compound & space group & case & functional & remark & result \\
\hline
NiAu2 & I4/mmm & Pt substituting for Au, 1 in 18 & DFT (r2SCAN) & - & substitution energy -0.24 eV \\
IrAl2 & P-62m & (10-10) surface, 18.4 Å film & TM & doubtful: it includes the strain energy of another functional's geometry & surface formation energy 2.26 J m-2 \\
Ca$_{2}$Pd$_{2}$Ge & C2/c & (100) face, d$_{slab}$ = 9.4 Å & rev-vdW-DF2 & doubtful: it includes the strain energy of another functional's geometry & surface formation energy 1.00 J m-2 \\
TiMn$_{2}$Ga$_{5}$ & I4/mmm & (100) face, d$_{slab}$ = 3.8 Å & PBEsol+SOC & - & electron work function 4.50 eV \\
Fr2NaLi3P2 & Pm & - & PET-MAD-S 1.6 (machine-learned potential) & - & formation energy per atom -0.54 eV atom⁻¹ \\
MoVPt$_{2}$Se$_{8}$ & P2 & 2D form, 1-layer slab & rVV10 & - & formation energy per atom -0.28 eV atom⁻¹ \\
MnCo$_{2}$Al$_{3}$ & P4/mmm & - & hybrid DFT (HSE06) & doubtful: it includes the strain energy of another functional's geometry & formation energy per atom -0.29 eV atom⁻¹ \\
Ti$_{8}$FeCo$_{7}$ & I4/mmm & closely spaced impurity pair & EAM (force field) & - & E(pair) − E(isolated defects) 0.018 eV \\
Al$_{2}$TaNbO$_{8}$ & Cm & - & SevenNet-l3i5 (machine-learned potential) & - & polycrystalline shear modulus in the Voigt-Reuss-Hill approximation 71.75 GPa; Hill-averaged Young's modulus 189.5 GPa; Poisson's ratio (Hill) 0.321 \\
CoRhAs2S2 & P21 & - & DFT (r2SCAN) & - & strong-absorption onset (α = 10 μm⁻¹) 1.616 eV; spectral reflectance at 589 nm 51.04 %; RI at 589 nm 5.231; Im(ñ) at 589 nm 1.978; RI at 193 nm 1.308; Im(ñ) at 193 nm 2.196 \\
SrAu$_{5}$Ga & I$\bar{4}$m2 & (100) face, d$_{slab}$ = 3.6 Å & hybrid DFT (HSE06) & doubtful & N(E) within ~0.2 eV of E$_{F}$ 0.252 states/eV per atom \\
MgSc$_{4}$Al$_{5}$ & P4/mmm & (101) face, d$_{slab}$ = 9.3 Å & HSEsol & doubtful: it includes the strain energy of another functional's geometry & surface formation energy 1.53 J m-2 \\
WCoRh & Imm2 & - & DFT-PBEsol & - & volume per atom 13.1 A^3/atom \\
MgTi3C & Pm-3m & Pb substituting for Mg, 1 in 7 & DFT-PBEsol & - & N(E) within ~0.4 eV of E$_{F}$ 0.628 states/eV per atom \\
HfNb2B4 & Immm & C substituting for B (9-fold site), 1 in 20 & hybrid DFT (HSE06) & - & substitution energy 1.84 eV \\
GdZnPO & R$\bar{3}$m & - & DFT (r2SCAN) & - & volume per atom 16.8 A^3/atom \\